1. Al substituting for In close to the interface between amorphous Al$_{2}$O$_{3}$ and bixbyite In$_{2}$O$_{3}$(001), 3.7 Å into the bixbyite In2O3 from interface 1: TASK (remark: one site in one model; shallow levels aren't counted) stable defect charge q over the entire band gap of bixbyite-type In$_{2}$O$_{3}$ 0.00 e